Compound  Case  Functional  Remark  Result
amorphous InGaZnO4 (cooled at 3 K/ps)  O atom (bonded to 1 In, 2 Ga and 1 Zn; 3.76 Å from the defect) at an O vacancy holding one H (charge -1; as H on metal; the missing O was bonded to 3 Ga; nearest metals Ga at 1.9 Å, Ga at 2.4 Å, Ga at 2.5 Å, Ga at 2.7 Å and Zn at 3.4 Å)  HSE06 on r²SCAN geometries  such values missed their lab check; a learned potential made the glass; it may ionize in a larger cell; metals trap two of the electrons, and in HSE06 such forms are almost never as stable as charge +1  quadrupole coupling C_Q of ¹⁷O -3.01 MHz
clean Ru(0001)  reaction RuCpEt(CO)2 → Ru(C5H5)Et(CO)* + CO* (RuCpEt(CO)2 = dicarbonyl(cyclopentadienyl)(ethyl)ruthenium) at a full inhibitor layer of acetic acid (bound by AcOH → C2H3O2* + ½ H2; 7.6 per nm²), less one molecule per cell,, at a gas pressure of 10 Pa, in a 1.57 nm² simulation cell  transition-state theory on rev-vdW-DF2//r²SCAN+rVV10  not checked against measurements; a structure isn't fully relaxed; from a constrained structure, not a true saddle; the final products' energy is unknown; with estimated vibrations  log10 of the net rate per site in s⁻¹, ignoring competing reactions (150 °C) -30.1; log10 of the net rate per site in s⁻¹, ignoring competing reactions (250 °C) -24.9; log10 of the net rate per site in s⁻¹, ignoring competing reactions (350 °C) -21.4
amorphous TiO2 with 4.1×10¹⁴ OH/cm²  tricarbonyl(trimethylenemethane)ruthenium adsorbed on a full inhibitor layer of butanethiol (bound by BuSH + OH* → C4H9S* + H2O; 2.7 per nm²), less one molecule per cell,, simulation cell cross-section 1.46 nm²  transition-state theory on HSE06-D3(BJ)//r²SCAN+rVV10  not checked against measurements; one patch of a glass that a learned potential made; with estimated vibrations  Arrhenius activation energy of molecular desorption (250 °C) 0.58 eV; log10 of the rate constant of molecular desorption in s⁻¹ (150 °C) 10.7; log10 of the rate constant of molecular desorption in s⁻¹ (250 °C) 12.0; log10 of the rate constant of molecular desorption in s⁻¹ (350 °C) 12.9
single P adatom on uncoated TiN(100)  -  r²SCAN+rVV10  not checked against measurements; the program warned about an electronic state  adsorption energy from the free atom (negative if bound) -3.767 eV
gas-phase reaction AlCl2(Me-amd) → AlCl2 + Me-amd  Me-amd: N,N'-dimethylacetamidinato  ωB97M-V//PBE0-D3(BJ)  not checked against measurements  bond dissociation enthalpy at 298 K 521.0 kJ/mol; Gibbs energy of reaction at 298 K and 1 bar 466 kJ/mol; Gibbs energy of reaction at 500 K and 1 bar 425 kJ/mol; Gibbs energy of reaction at 700 K and 1 bar 384 kJ/mol
Ge(111) with a single hydrogen atom chemisorbed on each first-layer germanium atom  etch step (*Ge)SiHF2 + HCl(g) → *GeH + SiHClF2(g) (HCl breaking the last Si-Ge back bond), supercell cross-section 1.25 nm²  HSE06-D3(BJ)//r²SCAN+rVV10 with a ωB97M-V cluster correction  r2SCAN+rVV10 missed its lab check on barriers  activation barrier (from the adsorbed state) 1.56 eV; transition-state energy (relative to the separated reactants) 1.35 eV; reverse barrier (from the adsorbed products) 2.26 eV
clean W(110)  reaction Mo(cht)(CO)3 → C10H7MoO3* + H* (by C-H scission; Mo(cht)(CO)3 = tricarbonyl(cycloheptatriene)molybdenum) at a full inhibitor layer of acetic acid (bound by AcOH → C2H3O2* + ½ H2; 7.4 per nm²), less one molecule per cell,, at a gas pressure of 10 Pa, in a 1.48 nm² simulation cell  transition-state theory on r²SCAN+rVV10  not checked against measurements; a lower path may exist; a product has no bond to the surface, and might desorb; with estimated vibrations  log10 of the net rate per site in s⁻¹, ignoring competing reactions (150 °C) -33.7; log10 of the net rate per site in s⁻¹, ignoring competing reactions (250 °C) -28.2; log10 of the net rate per site in s⁻¹, ignoring competing reactions (350 °C) -24.4
*CH2OH → *CHOH + *H on NiSi2(111) (Si-terminated)  -  optB88-vdW//rev-vdW-DF2  the same calculation in rev-vdW-DF2 missed its lab check  activation barrier from the adsorbed reactant 1.46 eV